DFT results

| compound | symmetry | functional | result |
|---|---|---|---|
| orthorhombic K(H2S)(SH) | #36 | r²SCAN+rVV10 | mean Bader charge on potassium atoms 0.84 e; mean Bader charge on hydrogen atoms 0.04 e; mean Bader charge on sulfur atoms -0.48 e |
| monoclinic strontium mononitride (SrN) | #12 | r2SCAN meta-GGA | elastic constant C11 75.9 GPa; elastic constant C12 17.2 GPa; elastic constant C13 27.5 GPa; elastic constant C22 93.6 GPa; elastic constant C23 25.0 GPa; elastic constant C33 102 GPa |